DFT results

Task: estimate the LAK on r2SCAN geometries result for a Zn atom (bonded to 5 O; 3.88 Å from the defect) at an O vacancy (charge +2; the missing O was bonded to 2 In, 1 Ga and 1 Zn; nearest metals Ga at 2.2 Å, In at 2.3 Å, In at 2.6 Å, Zn at 3.7 Å and Zn at 3.7 Å) in amorphous InGaZnO4 of low density (5.53 g/cm³) (remark: such values missed their lab check; a learned potential made the glass; includes a lasting rearrangement of the glass).
Answer: nuclear quadrupole coupling constant C_Q of ⁶⁷Zn -21.3 MHz